DFT results

Formula & Case & Method & Transition-state energy relative to the separately adsorbed products [eV] \\
\hline
CH3CH2I(ads) → CH3CHI(ads) + H(ads) on Me-amd-precovered (2.5 nm⁻²) Ir(111) & 1.61 nm² cell, Me-amd: N,N'-dimethylacetamidinate & RPBE//rev-vdW-DF2 & 1.11 \\